- Ru(CO)* → Ru* + CO* on the Ru(0001) surface: harmonic transition-state theory on rev-vdW-DF2 (remark: this method missed its lab check on barriers) log10 of the forward rate constant in s⁻¹ (200 °C) 10.0, log10 of the forward rate constant in s⁻¹ (300 °C) 10.5, log10 of the forward rate constant in s⁻¹ (400 °C) 10.9, log10 of the backward rate constant in s⁻¹ (300 °C, per site at unit coverages) 8.5
- c-[C(CHCH₃)CHCHCHCHCH]* + O* → c-[C(CHCH₂)CHCHCHCHCH]* + OH* on Mo(110): harmonic transition-state theory on RPBE//rev-vdW-DF2 log10 of the forward rate constant in s⁻¹ (200 °C, per site at unit coverages) 1.4, log10 of the forward rate constant in s⁻¹ (300 °C, per site at unit coverages) 3.4, log10 of the forward rate constant in s⁻¹ (400 °C, per site at unit coverages) 4.8, log10 of the backward rate constant in s⁻¹ (300 °C, per site at unit coverages) 8.0
- bond scission step Si(CH₃)(OC(CH₃)(CHC(CH₃)(O)))(a) → SiOC(CH₃)(CHC(CH₃)(O))(a) + CH₃(a) on the Ir(111) facet: harmonic transition-state theory on RPBE//rev-vdW-DF2 log10 of the forward rate constant in s⁻¹ (200 °C) -0.2, log10 of the forward rate constant in s⁻¹ (300 °C) 2.0, log10 of the forward rate constant in s⁻¹ (400 °C) 3.6, log10 of the backward rate constant in s⁻¹ (300 °C, per site at unit coverages) 9.2
- surface reaction RhCl(PF₃)₂_ads → Rh(PF₃)₂_ads + Cl_ads on Rh(111) with 12.7 × 10¹⁴ cm⁻² of preadsorbed H, slab cell with a surface area of 1.57 nm²: harmonic transition-state theory on r2SCAN+rVV10//rev-vdW-DF2 (remark: the same calculation in rev-vdW-DF2 missed its lab check on clean surfaces' barriers; the slab's lower magnetic state isn't used; may be too fast, as any rise to the separated fragments isn't counted) log10 of the forward rate constant in s⁻¹ (200 °C) 9.7, log10 of the forward rate constant in s⁻¹ (300 °C) 10.2, log10 of the forward rate constant in s⁻¹ (400 °C) 10.5, log10 of the reaction probability per collision from the gas (300 °C, if the layer doesn't block it) 0.0